Simulation summary

We ran r2SCAN meta-GGA on ZnAgAu6Ba2 (0 1 0) (space group C2/m) (10.3 Å slab) and found that its density of states within about 0.2 eV of the Fermi level is 0.402 states/eV per atom.